Simulation summary

At the r²SCAN+rVV10 level, the reaction SiH2Cl2(g) → SiHCl2* + H* (dissociative adsorption; SiHCl2 goes to the C atom and H to the Si atom) at two bonded surface atoms (bare Si and bare C) on 4H-polytype SiC(11-20) otherwise covered by H (1.07 nm² cell) shows a d(Si–C) at the TS (bond formed) of 2.80 Å, a d(H–Si) at the TS (bond formed) of 1.77 Å, a transition-state interatomic distance of the Si–H bond broken in the reaction of 1.57 Å and a lower bound on the size of the imaginary frequency along the reaction coordinate at the TS of 122 cm⁻¹. According to r²SCAN+rVV10, the reaction Si-H* + Hf(MeCp)2Me2 → Si-Me* + HfH(MeCp)2Me (Hf(MeCp)2Me2 = dimethylbis(methylcyclopentadienyl)hafnium) on Si(100) (2×1) reconstructed surface with every dimer atom capped by one H (1.18 nm² cell) has a dTS(Si–C) of the bond formed in the reaction of 2.35 Å, a dTS(Hf–H) of the bond formed in the reaction of 1.96 Å, a Si–H separation at the saddle point for the bond that breaks of 1.58 Å and a lower bound for the imaginary normal-mode frequency of the first-order saddle point of 158 cm⁻¹. At the r²SCAN+rVV10 level, the reaction SiMe2(nOct)(NMe2) → SiC11H26N* + CH3* (SiMe2(nOct)(NMe2) = (dimethylamino)dimethyl(octyl)silane) on clean W(110) (1.48 nm² cell) (remark: crowded by its periodic images) shows a Si–C separation at the saddle point for the bond that breaks of 2.06 Å and a lower bound for the imaginary normal-mode frequency of the first-order saddle point of 117 cm⁻¹. According to r²SCAN+rVV10, the reaction SiMe3(NMe2) → SiC4H12N* + CH3* (SiMe3(NMe2) = (dimethylamino)trimethylsilane) on bare Mo(110) (1.12 nm² cell) has a Si–C separation at the saddle point for the bond that breaks of 1.97 Å and a lower bound for the imaginary normal-mode frequency of the first-order saddle point of 99 cm⁻¹.